Calculated properties

- Sc6Fe2Cd [Immm]: r2SCAN G 29 GPa, Young's modulus 75 GPa